Simulation summary

RPBE on r2SCAN geometries predicts that Ga diffusing by the vacancy mechanism in cubic Ni-Al compound NiAl in Pm3̄m, #221 (replacing nickel, with a nickel-site vacancy as its partner) (remark: not checked against measurements; an upper bound; activation energies built on it missed their lab check) has an activation energy for migration in three dimensions of 2.48 eV and a highest saddle-point energy for solute jumps, relative to the most stable solute–vacancy pair of 0.98 eV.
r2SCAN gives Hᵢ migration in Nb (path: the lowest for long-range travel) (remark: an unconfirmed saddle) a diffusion energy barrier of 0.13 eV.
PBEsol gives substitutional Rh on the Si sublattice paired with a single Si vacancy in orthorhombic rhodium silicide RhSi in Pnma, #62 (remark: the same calculation in r2SCAN missed its lab check on diffusion in compounds; a lower path may exist) an a-axis diffusion barrier of 1.60 eV, an activation energy for diffusion along a (formation + migration), stoichiometric crystal at 300 °C of 6.36 eV, a migration energy Em (∥ b) of 0.88 eV, an activation energy Q for diffusion ∥ b, defect formation energy plus migration barrier, stoichiometric compound at 300 °C of 5.64 eV, a migration energy Em (∥ c) of 1.60 eV and a defect formation energy plus migration barrier along the c axis, stoichiometric crystal at 300 °C of 6.36 eV.
RPBE on r2SCAN geometries gives Al diffusing by the vacancy mechanism in tetragonal C1 N1 Ti2 in I4₁/amd, #141 (ordered compound, not a random alloy, X_Ti–V_Ti pair (X = migrating atom)) (remark: not checked against measurements; activation energies built on it missed their lab check) an activation energy for migration in three dimensions of 3.92 eV and a highest saddle-point energy for solute jumps, relative to the most stable solute–vacancy pair of 2.33 eV.
r2SCAN gives Mgᵢ migration in tetragonal tungsten silicide WSi₂ in I4/mmm, #139 (remark: not checked against measurements) an in-plane migration barrier, (001) plane of 2.51 eV and an upper bound on the migration barrier for three-dimensional diffusion of 3.95 eV.
PBEsol on r2SCAN geometries predicts that Ruᵢ migration in trigonal tantalum nitride Ta₂N in P3̄1m, #162 (remark: not checked against measurements; a lower, disordered structure isn't counted) has an in-plane migration barrier, (001) plane of 0.63 eV, an activation energy for migration in three dimensions of 1.49 eV and a solution energy at the highest saddle point, relative to bulk Ru of 7.45 eV.
PBEsol predicts that diffusion of the pair of substitutional Cu and a vacancy on N sites along the Σ3 (112)[1-10] symmetric tilt grain boundary in rock-salt TiN (remark: not checked against measurements) has a migration barrier Em, [11̄0] direction of 2.58 eV.
RPBE predicts that an isolated Al adatom on an (331)-oriented fcc Al surface (unreconstructed surface, larger 135-site supercell) (remark: the same calculation in r2SCAN missed its lab check; a lower path may exist) has an Em (⊥ [1̄10]) of 0.72 eV.
r2SCAN gives a native Ir interstitial in hexagonal Al-Ir compound Al₃Ir in P6₃/mmc, #194 (remark: this method missed its lab check on diffusion in compounds; a lower path may exist; may depend on the cell's size; may not be converged with the cell's size; the crystal distorts easily, so it may depend on the cell) an Em in the basal plane of 1.03 eV, a migration energy Em (∥ c) of 2.35 eV and an activation energy for c-axis migration, measured from the lowest-lying metastable configuration on the path of 1.94 eV.
PBEsol predicts that the Ni vacancy on Ni-terminated δ-Ni2Si(100) (most stable termination, unreconstructed) (remark: the same calculation in r2SCAN missed its lab check on pure metals' adatoms; a lower path may exist) has an Em (⊥ [010]) of 2.06 eV.
r2SCAN gives a native Si interstitial in orthorhombic nickel silicide NiSi in Pnma, #62 (remark: this method missed its lab check on diffusion in compounds; its lowest form is Si on Ni's site plus Ni interstitial) an a-axis diffusion barrier of 1.68 eV, an activation energy for diffusion along a (formation + migration), stoichiometric crystal at 300 °C of 4.59 eV, an Em (∥ a) from the lowest metastable minimum on the path of 0.96 eV, a migration energy Em (∥ b) of 1.14 eV, an activation energy Q for diffusion ∥ b, defect formation energy plus migration barrier, stoichiometric compound at 300 °C of 4.04 eV and an activation energy for b-axis migration, measured from the lowest-lying metastable configuration on the path of 0.42 eV.
HSE06 gives vacancy-mediated N diffusion on the O sublattice in monoclinic HfO₂ (path: the lowest for long-range travel along one line, charge +1) (remark: not checked against measurements) a diffusion energy barrier of 2.43 eV.
r2SCAN gives Znᵢ migration in tetragonal titanium aluminum nitride TiAlN₂ in I4₁/amd, #141 (chemically ordered alloy) (remark: not checked against measurements) an activation energy for migration in three dimensions of 0.71 eV and a solution energy at the highest saddle point, relative to bulk Zn of 10.43 eV.
RPBE predicts that aluminum–lanthanum divacancy in cubic Al-La compound Al₂La in Fd3̄m, #227 (remark: the same calculation in r2SCAN missed its lab check on diffusion in compounds) has a diffusion energy barrier of 0.80 eV and an activation energy for diffusion (formation + migration), stoichiometric crystal at 300 °C of 3.09 eV.
PBEsol predicts that a Si vacancy in orthorhombic lutetium silicide LuSi in Cmcm, #63 (remark: the same calculation in r2SCAN missed its lab check on diffusion in compounds; a lower path may exist) has an a-axis diffusion barrier of 4.20 eV, an activation energy for diffusion along a (formation + migration), stoichiometric crystal at 300 °C of 6.47 eV, a migration energy Em (∥ b) of 4.34 eV and an activation energy Q for diffusion ∥ b, defect formation energy plus migration barrier, stoichiometric compound at 300 °C of 6.61 eV.
PBEsol predicts that a native Ir interstitial in cubic Ir-Al compound IrAl in Pm3̄m, #221 (remark: the same calculation in r2SCAN missed its lab check on diffusion in compounds) has a diffusion energy barrier of 0.45 eV.
r2SCAN predicts that the Rh adatom on Rh-terminated Pnma Rh2Si(100) (most stable termination, unreconstructed) (remark: this method missed its lab check on pure metals' adatoms; a lower path may exist) has an Em (⊥ [010]) of 1.53 eV and a diffusion activation energy Q = E_f + Em across [010], stoichiometric crystal at 300 °C of 2.02 eV.
PBEsol predicts that the Al vacancy on Al-terminated L10 TiAl(100) (most stable termination, unreconstructed) (remark: the same calculation in r2SCAN missed its lab check on pure metals' adatoms) has a hopping barrier along [010] of 0.87 eV, an Ea of diffusion ∥ [010], formation energy included, stoichiometric crystal at 300 °C of 1.86 eV, an Em (⊥ [010]) of 1.84 eV and a diffusion activation energy Q = E_f + Em across [010], stoichiometric crystal at 300 °C of 2.83 eV.
RPBE on r2SCAN geometries predicts that Mo migration by the vacancy mechanism in Re in P63/mmc (on Re's site, paired with a vacancy of Re) (remark: not checked against measurements) has an in-plane migration barrier, (001) plane of 1.56 eV, an upper bound on the migration barrier for three-dimensional diffusion of 1.63 eV, a highest saddle-point energy for solute jumps, relative to the most stable solute–vacancy pair of 0.78 eV and a solute–vacancy binding enthalpy at 0 K (positive when the pair is bound) of 0.12 eV.
PBEsol on r2SCAN geometries gives Niᵢ migration in tetragonal molybdenum silicide MoSi₂ in I4/mmm, #139 (remark: not checked against measurements) an in-plane migration barrier, (001) plane of 3.55 eV and an upper bound on the migration barrier for three-dimensional diffusion of 3.86 eV.
HSE06 on r2SCAN geometries gives Ru diffusing by the vacancy mechanism in cubic hafnium nitride HfN in Fm3̄m, #225 (replacing nitrogen, with a nitrogen-site vacancy as its partner) (remark: not checked against measurements; a hybrid on so coarse a k-mesh is unreliable in a metal; activation energies built on it missed their lab check) an activation energy for migration in three dimensions of 3.11 eV.
RPBE predicts that vacancy-mediated As diffusion on the Si sublattice in C54 TiSi₂ (path: the lowest for long-range travel along one line) (remark: not checked against measurements) has a diffusion energy barrier of 0.82 eV.
PBEsol predicts that vacancy-mediated Zn diffusion on the Al sublattice in α-Al₂O₃ in R3̄c, #167 (path: the lowest for long-range travel along one line, charge -4) (remark: the pair may not be bound; not checked against measurements) has a diffusion energy barrier of 2.25 eV.
HSE06 predicts that vacancy-mediated B diffusion on the C sublattice in 4H-SiC (path: the lowest for long-range travel within one plane, charge +1) (remark: not checked against measurements) has a diffusion energy barrier of 5.31 eV.